aluminum diffusion along the Σ=5 (001) twist boundary of face-centred cubic Cu was studied in PBEsol (remark: the same calculation in r2SCAN missed its lab check), where its ΔE_sub of Al relative to the most stable Al state there equals 0.00 eV and its relative energy of the substitutional Al–vacancy pair on Cu sites, referenced to the most stable Al state there equals 0.60 eV.